Simulation summary

| Formula | Symmetry | Theory | Result |
|---|---|---|---|
| rhombohedral SnKP | R3m | MACE-MPA-0 (machine-learned potential) | Voigt–Reuss–Hill shear modulus 19.34 GPa; isotropic Young's modulus in the Voigt–Reuss–Hill (VRH) scheme 47.89 GPa; C11 62.88 GPa; C12 17.18 GPa; C13 15.93 GPa; C33 51.71 GPa |
| Ga5N2AsSb2 | Cm | PET-MAD-S 1.6 (machine-learned potential) | Voigt–Reuss–Hill shear modulus 40.68 GPa; isotropic Young's modulus in the Voigt–Reuss–Hill (VRH) scheme 103.9 GPa; νH 0.278; longitudinal sound velocity vl (polycrystalline) 4.705 km s⁻¹; polycrystalline transverse sound velocity 2.611 km s⁻¹; Debye temperature ΘD from the average sound velocity 322.6 K |
| monoclinic Pb3SnGe2Si2 | C2 | PET-OMAD-S (machine-learned potential) | Voigt–Reuss–Hill shear modulus 18.94 GPa; isotropic Young's modulus in the Voigt–Reuss–Hill (VRH) scheme 49.96 GPa; largest normal-mode wavenumber at the simulation cell's Brillouin-zone center 336.0 cm⁻¹; ΔH_mix relative to Sn2GeSi (I212121) and Pb2GeSi (I212121) -0.806 meV/atom; νH 0.319; longitudinal sound velocity vl (polycrystalline) 3.276 km s⁻¹ |
| MgCu2Se2 | R-3m | PBEsol | Voigt–Reuss–Hill shear modulus 30.92 GPa; isotropic Young's modulus in the Voigt–Reuss–Hill (VRH) scheme 81.84 GPa; C11 115.7 GPa; C12 56.72 GPa; C13 45.05 GPa |
| tetragonal SnCd2Mg | P4/mmm | PET-OMAD-S (machine-learned potential) | Voigt–Reuss–Hill shear modulus 13.67 GPa; isotropic Young's modulus in the Voigt–Reuss–Hill (VRH) scheme 37.86 GPa; C11 76.20 GPa; C12 40.73 GPa; C13 46.98 GPa; C33 70.86 GPa |
| monoclinic In2Sc2LaN5 | C2/m | PET-OMAD-S (machine-learned potential) | Voigt–Reuss–Hill shear modulus 74.09 GPa; isotropic Young's modulus in the Voigt–Reuss–Hill (VRH) scheme 190.2 GPa; νH 0.284; longitudinal sound velocity vl (polycrystalline) 6.032 km s⁻¹; polycrystalline transverse sound velocity 3.316 km s⁻¹; Debye temperature ΘD from the average sound velocity 467.7 K |
| monoclinic ordered In0.75Al0.25As0.25Sb0.75 | Pm | MACE-MPA-0 (machine-learned potential) | Voigt–Reuss–Hill shear modulus 18.93 GPa; isotropic Young's modulus in the Voigt–Reuss–Hill (VRH) scheme 49.79 GPa; νH 0.315; Vickers hardness (empirical model) 2.859 GPa; longitudinal sound velocity vl (polycrystalline) 3.694 km s⁻¹; polycrystalline transverse sound velocity 1.920 km s⁻¹ |
| orthorhombic In3GaP3Bi | Pmm2 | PET-OMAD-S (machine-learned potential) | Voigt–Reuss–Hill shear modulus 23.71 GPa; isotropic Young's modulus in the Voigt–Reuss–Hill (VRH) scheme 62.32 GPa; νH 0.315; longitudinal sound velocity vl (polycrystalline) 3.940 km s⁻¹; polycrystalline transverse sound velocity 2.049 km s⁻¹; Debye temperature ΘD from the average sound velocity 229.5 K |